{"formula": "zinc-blende tungsten carbide", "xc": "DFT-HSE06", "remark": "doubtful: it includes the strain energy of another functional's geometry", "relative total energy (P4/nmm phase taken as zero) [meV/atom]": 310.2}
{"formula": "Ag1 Hf1 Zr1", "sg": "#123", "xc": "RPA@r2SCAN", "relative total energy (P4/nmm phase taken as zero) [meV/atom]": -7.40}
{"formula": "As1 In2 Sb1", "sg": "#129", "case": "Pmmn before relaxation", "xc": "DFT-r2SCAN", "relative total energy (P4/nmm phase taken as zero) [meV/atom]": 0.00}
{"formula": "Al1 Fe1 Ge1", "sg": "#107", "xc": "RPA@PBEsol", "remark": "doubtful: it includes the strain energy of another functional's geometry", "relative total energy (P4/nmm phase taken as zero) [meV/atom]": 70.95}